Calculated properties

Within DFT (r2SCAN), a (100)-oriented ScIrZnGa surface (space group F-43m) is found to have an E_surf of 1.21 J m⁻².
Within r2SCAN+U, Ga3VO6 (space group F222) is found to have an enthalpy of formation of -2.25 eV/atom.
BiMoO4 (space group C2/c) was studied in r2SCAN+rVV10, where its highest magnetic moment on any atom equals 0.49 μ_B, its spontaneous magnetization equals 0.13 T, its absolute spin polarisation at the Fermi level equals 80 % and its energy of the lowest non-ferromagnetic order relative to the ferromagnetic state equals 5 meV per magnetic atom.
WRuIr2Pt (space group Cm) was studied in DFT (r2SCAN), where its enthalpy of formation equals -0.28 eV/atom.
Within r2SCAN+DMFT at 600 K with a fixed double counting, Sc2ZrCoPd8 (space group P4/mmm) (double counting: fixed, bands: r2scan, kelvin: 600) is found to have a magnetic-ion character at the poorer band edge in DMFT, set to 0 if gapless or if a wide band determines the gap of 0.00 %.
MgCd2ZnTe4 (space group I-42m) (light: lamp, lifetime: 1, gap: HSE06, bands: semilocal) was studied in HSE06, with r2SCAN's spin-orbit correction, where its theoretical absorber band gap in the cell equals 1.78 eV.
Within DFT (r2SCAN), YCo (space group I41/amd) is found to have a degree of spin polarisation of a current flowing in the best direction of 9 %, a maximum altermagnetic splitting ΔE_max of 1.72 eV, an average altermagnetic spin splitting of 0.278 eV and an energy gain of the most stable altermagnetic configuration over the lowest non-altermagnetic one of 41.4 meV per magnetic atom.
a (100)-oriented Co2RuBe3 surface (space group C2/m) was studied in DFT (r2SCAN), where its vacuum work function equals 4.70 eV.
Cr4S5 (space group Cmcm) was studied in DFT (r2SCAN), where its enthalpy of formation equals -0.94 eV/atom.
Within DFT (r2SCAN), a (111)-oriented NbV4CrAu2 surface (space group P-4m2) is found to have an E_surf of 2.34 J m⁻².
Within a fit to the RPA's screening (on r2SCAN's bands), Li11TiP5 (space group Cm) is found to have a screening wave vector of 1.15 Å⁻¹.
Within DFT (PBEsol), Co2Ni (space group Pnma) is found to have a density ρ of 9.42 g/cm^3 and a density of states at the Fermi energy of 0.81 per eV per atom.
Ti2VO5 (space group C2/c) was studied in r2SCAN+U, where its net magnetization per magnetic atom after relaxation of the spin directions equals 0.00 μ_B.
a (001)-oriented Pr2B4O8ICl surface (space group P-1) was studied in r2SCAN+rVV10 (remark: 4f levels left out), where its ionisation energy equals 7.12 eV.
CuCoIn2Se5 (space group Pc) was studied in r2SCAN+rVV10, where its enthalpy of formation equals -0.47 eV/atom.
Within DFT (r2SCAN), CuZr2MoN4 (space group P21/m) is found to have a cell volume per atom of 12.2 Å³ per atom.